HfO2/SiO2 (IL)/Si(001), Hf atom (bonded to 6 O at 1.95 to 2.49 Å; 0.8 Å into the amorphous SiO2 from the SiO2/HfO2 interface nearest the channel's lower face) in a stack
functional: HSE06 ΔSCF
remark: atoms' shifts narrowly missed their lab check; one small model of the interface; a final state kept from drawing electrons into an empty level; the frozen core made Hf's shifts 21% too large in test molecules; includes this model's interface dipole
Hf 4f binding energy shift relative to the average inside the amorphous HfO2: 0.47 eV